First-principles data

rhombohedral Zr₃TeSe₂ in R32
functional: SevenNet-0 (machine-learned potential)
shear modulus (Hill average): 40.17 GPa
Young's modulus (Hill average): 107.0 GPa
highest zone-centre vibration of the computed cell: 207.0 cm⁻¹
energy of mixing from ZrTe and ZrSe in the P-6m2 structure: 29.62 meV/atom
Poisson's ratio (Hill average): 0.332
longitudinal speed of sound in a polycrystal: 4.751 km/s

triclinic Ag₄S₃O₃ in P1
functional: HSE06
remark: doubtful: it includes the strain energy of another functional's geometry
formation energy: 0.37 eV per atom